Simulation summary

free-standing (011) slab of polar orthorhombic (Pca21) ZrO$_2$ with 8 cation layers, polar axis c, with 1 × (O added as a peroxide) on each face per 38 Å² cell, faces named by its polarization as cut by r²SCAN on r²SCAN+rVV10 geometries (remark: not checked against measurements) → energy of the crystal that it was cut from relative to the bulk monoclinic (P21/c) phase 50.0 meV per cation